Simulation summary

Within DFT-r2SCAN, Am4NiCu3 (Pm) is found to have a resistivity–mean free path product along the worst axis of 26.0 ×10⁻¹⁶ Ω m² and a spin polarisation of the current of -43 %. Mg4Pt2Au (R-3m) was studied in DFT-r2SCAN, where its resistivity–mean free path product along the worst axis equals 16.3 ×10⁻¹⁶ Ω m². Within DFT-r2SCAN, Sr2Pt4ZnSn3 (P-4m2) is found to have a resistivity–mean free path product along the worst axis of 28.1 ×10⁻¹⁶ Ω m². LaIr3Sn2 (P6/mmm) was studied in DFT-r2SCAN, where its resistivity–mean free path product along the worst axis equals 44.6 ×10⁻¹⁶ Ω m².